DFT results

GaMgSr (No. 62)
functional: SCAN+rVV10
DOS near E_F (about ±0.4 eV): 0.660 states/eV per atom

Sc5Si3 (No. 193)
functional: DFT (LDA)
DOS near E_F (about ±0.4 eV): 0.730 states/eV per atom

SnTi2 (No. 194)
functional: HISS+SOC
DOS near E_F (about ±0.4 eV): 0.394 states/eV per atom

A15 IrTi3 (No. 223), palladium atom occupying a titanium lattice site, 1 of 24 replaced
functional: r2SCAN-L
DOS near E_F (about ±0.4 eV): 1.248 states/eV per atom

Bi2Ag2Ba (No. 67), indium atom occupying a bismuth lattice site (5-fold site), 1 of 12 replaced
functional: DFT-HSE06
remark: doubtful
DOS near E_F (about ±0.4 eV): 0.276 states/eV per atom

Ir3Mn (No. 221)
functional: DFT-r2SCAN
DOS near E_F (about ±0.4 eV): 0.898 states/eV per atom
spin polarisation of the electronic states near the Fermi level: 57.43 %
maximum local spin moment: 3.026 μB

Y6AuSe5 (C2/m)
functional: DFT-PBEsol
DOS near E_F (about ±0.4 eV): 0.405 states/eV per atom

AuFe3O (No. 63)
functional: DFT-HSE06
DOS near E_F (about ±0.4 eV): 0.222 states/eV per atom
spin polarisation of the electronic states near the Fermi level: -25.28 %
maximum local spin moment: 3.513 μB

InPtZr (No. 216)
functional: r2SCAN+SOC
DOS near E_F (about ±0.4 eV): 1.159 states/eV per atom

Zn5Ag2Au5 (No. 12)
functional: DFT-r2SCAN
DOS near E_F (about ±0.4 eV): 0.275 states/eV per atom

Hf3Si2 (No. 127), nickel atom occupying a hafnium lattice site (4-fold site), 1 of 18 replaced
functional: vdW-DF3-opt2
DOS near E_F (about ±0.4 eV): 0.658 states/eV per atom

Al4Co2Ru3Nb (No. 99), neutral vacancy on the ruthenium sublattice (next to 8 Al, 2 Co and 4 Ru), 40-site supercell
functional: rev-vdW-DF2
DOS near E_F (about ±0.4 eV): 0.593 states/eV per atom

PdCo4Zr (No. 216), platinum atom occupying a cobalt lattice site, 1 of 16 replaced
functional: r2SCAN+rVV10
DOS near E_F (about ±0.4 eV): 0.887 states/eV per atom
spin polarisation of the electronic states near the Fermi level: -60.95 %
total spin magnetic moment of the cell: 23.61 μB
maximum local spin moment: 1.826 μB

HfTiNi2Cu2In2 (P-4m2), neutral Ti-on-Hf antisite, 32-atom cell
functional: DFT-HSE06
DOS near E_F (about ±0.4 eV): 0.339 states/eV per atom

NiTa3S6 (No. 182), manganese atom occupying a nickel lattice site, 1 of 4 replaced
functional: DFT-r2SCAN
DOS near E_F (about ±0.4 eV): 0.345 states/eV per atom
spin polarisation of the electronic states near the Fermi level: 13.22 %
total spin magnetic moment of the cell: 9.175 μB
maximum local spin moment: 4.287 μB

Ni4CoSi10 (No. 87)
functional: vdW-DF-C09
DOS near E_F (about ±0.4 eV): 0.224 states/eV per atom

RhIr3 (No. 123), neutral vacancy on the iridium sublattice (next to 8 Ir and 4 Rh), 32-site supercell
functional: DFT-r2SCAN
DOS near E_F (about ±0.4 eV): 0.988 states/eV per atom

Al4GaAg2 (No. 166), zinc atom occupying a silver lattice site, 1 of 8 replaced
functional: DFT-PBEsol
DOS near E_F (about ±0.4 eV): 0.322 states/eV per atom

Cu13Au3 (No. 38)
functional: DFT-PBEsol
DOS near E_F (about ±0.4 eV): 0.295 states/eV per atom

SnBa2Ge (No. 11), neutral vacancy on the germanium sublattice, 32-site supercell
functional: DFT-r2SCAN
DOS near E_F (about ±0.4 eV): 0.469 states/eV per atom

C54-titanium disilicide, chromium atom occupying a silicon lattice site, 1 of 24 replaced
functional: DFT-HSE06
DOS near E_F (about ±0.4 eV): 0.313 states/eV per atom

OsZnF6 (No. 148)
functional: r2SCAN+D3(BJ)-ATM
remark: doubtful: the run may have ended in a false, metastable or unconverged electronic or spin state
DOS near E_F (about ±0.4 eV): 0.368 states/eV per atom
spin polarisation of the electronic states near the Fermi level: -100 %
maximum local spin moment: 1.203 μB

AuSrP (No. 187), calcium atom occupying a strontium lattice site (site 1 of 2), 1 of 12 replaced
functional: DFT-r2SCAN
DOS near E_F (about ±0.4 eV): 0.168 states/eV per atom

La2PdCu3Al4 (C222), Li substituting for Cu (4-fold site), 1 in 9
functional: HISS
DOS near E_F (about ±0.4 eV): 0.525 states/eV per atom

W4TaS9Te (No. 160), neutral vacancy on the tungsten sublattice (site 2 of 4), 45-site supercell
functional: DFT-HSE06
DOS near E_F (about ±0.4 eV): 0.178 states/eV per atom

YMg3Ca2 (No. 123), zinc atom occupying a magnesium lattice site (14-fold site), 1 of 12 replaced
functional: AM05
DOS near E_F (about ±0.4 eV): 0.916 states/eV per atom

Zn4Ni3 (No. 176), indium atom occupying a zinc lattice site (next to 9 Ni and 3 Zn), 1 of 16 replaced
functional: SG4
DOS near E_F (about ±0.4 eV): 0.528 states/eV per atom

Pt2CaSrSiGe5 (No. 38)
functional: vdW-DF-C09
DOS near E_F (about ±0.4 eV): 0.322 states/eV per atom

Hf4Nb2C3N3 (P2/m), neutral C interstitial, 24-atom cell
functional: HISS
DOS near E_F (about ±0.4 eV): 0.213 states/eV per atom

Al2Ni5CoNb4 (No. 38)
functional: DFT-r2SCAN
DOS near E_F (about ±0.4 eV): 1.173 states/eV per atom

ZnRh3Ca2 (No. 166), neutral rhodium on the zinc site, 24-site supercell
functional: HSE12s
DOS near E_F (about ±0.4 eV): 0.421 states/eV per atom

Cu2Ag (No. 8)
functional: DFT-r2SCAN
DOS near E_F (about ±0.4 eV): 0.285 states/eV per atom